AlIn₂GaN₄ (space group P4̄2m); GFN1-xTB (tight binding); speed of sound (shear waves, polycrystal): 2.639 km s⁻¹; ΘD (elastic): 358.9 K
Nb3MoS8 (space group R3m), sheet, 1 layer; PBE+D3(BJ); mean density of states in a window of roughly ±0.2 eV centred on EF: 0.661 states/eV per atom